{"formula": "WMo", "sg": "R-3m, No. 166", "xc": "GGA-PBEsol", "remark": "doubtful: it includes the strain energy of another functional's geometry", "relative energy vs. the Cmme polymorph [meV atom⁻¹]": 400.4}